Calculated properties

compound; space group; method; V/N [Å3/atom]
trigonal GaAlSbAs; P3m1; PET-MAD-S 1.6 (machine-learned potential); 25.9